The Fe–vacancy complex ($\mathrm{Fe_{Ga}}$–$\mathrm{Vac_{N}}$) in gallium(III) nitride (charge +1, spin 5/2, about Cs symmetry, nucleus: Ga with 3 N at 1.93 to 1.94 Å, 3.21 Å from the atom with the most spin, mean of 2 alike) was studied in DD-PBE0 on HSE06 geometries (remark: the isotropic part lacks core polarization), where its isotropic ⁶⁹Ga hyperfine coupling a equals 21.2 MHz and its axial ⁶⁹Ga hyperfine coupling b (A∥ = a + 2b) equals 2.28 MHz.